Simulation summary

[r2SCAN-D4//ωB97X-D3(BJ)] gaseous IrO2Cl, name: chlorodioxoiridium: ΔE_elec(triplet − singlet) = 0.40 eV
[HSE06 on r2SCAN geometries] GaAs (F-43m) at 6.25% Si occupancy of the Ga site (1.4×10²¹ Si atoms per cm³), periodic dopants in charge state q = 0, undoped lattice parameters from r2SCAN, w/o SOC (remark: this method missed its lab check): calculated ΔEg (undoped host, same electron density, jellium background) = -0.014 eV
[r2SCAN+rVV10] SiBCN glass (H atomic fraction 8%, model stoichiometry Si28B24N54C8H10), reaction B-N + HF → B-F + H-N of one molecule with one B-N bond, at one 1.44 Å bond picked for a low transition state, with the attacked B bonded to 3 N, and the leaving N to 1 H, 1 B and 1 Si at angles of 116° and 118° to the bond, with the molecule beside it, before it reacts (remark: the glass is a bond-switching model): net atomic charge on the attacked B (Bader) = 2.27 e, AIM charge on the departing nitrogen atom = -1.93 e, partial charge (Bader) on the molecule's F = -0.80 e, QTAIM charge of the transferred H atom = 0.72 e
[r2SCAN-D4//ωB97X-D3(BJ)] the gas-phase dissociation Et2S2 → CH3CH2SS + C2H5, parent molecule: diethyl disulfide (remark: not checked against measurements): dissociation energy at 0 K = 2.14 eV
[DD-PBE0 on HSE06 geometries] 4H-CSi in P6_3mc, no. 186, Si vacancy neighboring F in an interstitial position (V_Si–F_i), 4H polytype, charge 0, spin 3/2, on the hexagonal site of Si, about Cs symmetry, nucleus: C with 4 Si at 1.88 to 1.89 Å, 2.87 Å from the atom with the most spin, mean of 2 alike (remark: a state with opposed spins is lower; not HSE06's ground state): isotropic ¹³C hyperfine coupling constant = 5.17 MHz, dipolar ¹³C hyperfine coupling constant T (A∥ = a_iso + 2T) = 1.40 MHz, Voronoi spin population of the atom = 0.038 electrons
[LAK on r2SCAN geometries] Si:Bi (Fd-3m, [Bi] = 2.3×10²⁰ cm⁻³, 0.463% of Si sites), periodic dopants in charge state q = 0, undoped lattice parameters from r2SCAN, w/o SOC (remark: not checked against measurements): Fermi level relative to the conduction band minimum of the undoped host at the same electron concentration with a jellium background = 0.115 eV
[HSE06] monoclinic (P21/c) HfO2 with Sm on 12.5% of the cation sites and compensating vacancies on 3.12% of the O sites, stress-free, one quasi-random Hf28Sm4O62 cell (remark: not checked against measurements): average ion-clamped dielectric constant ε∞ = 4.19
[r2SCAN on RPBE geometries] Ni in Fm-3m, Ti on Ni's site at the 1/2⟨110⟩ edge dislocation, Burgers vector 1/2⟨110⟩, line along ⟨112⟩, glide plane (111), one defect per 8.7 Å of line (remark: this method missed its lab check): Eb to the dislocation, positive if attractive = 0.43 eV
[ωB97M-V//ωB97X-D3(BJ)] gas-phase oxidative addition IrCp(CO) + CH3OH → IrH(CH3O)Cp(CO): Eckart κ(T) at T = 100 °C for the highest TS of the reaction on the singlet surface = 1, Eckart κ(T) at T = 200 °C for the highest TS of the reaction on the singlet surface = 1, Eckart κ(T) at T = 300 °C for the highest TS of the reaction on the singlet surface = 1, Eckart κ(T) at T = 400 °C for the highest TS of the reaction on the singlet surface = 1
[PBEsol on r2SCAN+rVV10 geometries] perovskite superlattice with SrTiO3 and SrHfO3 layered parallel to the (111) plane, layers 3 and 1 cation planes thick, unstressed P-1 cell, pseudo-cubic axes ordered a ≤ b ≤ c (remark: this method missed its lab check): electronic contribution to the permittivity along a = 5.75, ε∞ (E ∥ b) = 5.72, high-frequency dielectric constant along c = 5.77
[HSE06-D3(BJ)//r2SCAN+rVV10] amorphous Ta2O5 with 4.7 OH/nm², reaction O-H* + Ru(dmbd)(CO)3 → O-Ru(CO)3(dmbd·H)* (Ru(dmbd)(CO)3 = tricarbonyl(2,3-dimethylbutadiene)ruthenium), 1.27 nm² periodic slab model (remark: r2SCAN+rVV10 missed its lab check on barriers; a lower path may exist; one patch of a glass that a learned potential made; the slab has a lower form): barrier height measured from the adsorbed state = 0.95 eV, transition-state energy referenced to the reactants at infinite separation = -0.39 eV
[r2SCAN] P42/nmc-phase Hf0.5Zr0.5O2 with 3.12% Y and 3.12% Ga cation substitution, compensated by vacancies on 1.56% of the O sites, zero stress, one Hf15Zr15YGaO63 special quasirandom structure (SQS) (remark: not checked against measurements; the tetragonal cell is distorted, and is tetragonal only on average): average ion-clamped dielectric constant ε∞ = 4.81